DFT results

* orthorhombic potassium triiodide (Pnma), element: K: r2SCAN, harmonic RMS displacement of K along one axis at 298 K (r2SCAN) 0.271 Å